DFT results

Crystal  Space group  Theory  ΔEf [eV atom⁻¹]
Ag₈Ni  I4/mmm, tetragonal  r2SCAN  0.10
Ba₃CdO₄  Cmmm, orthorhombic  r2SCAN  -2.29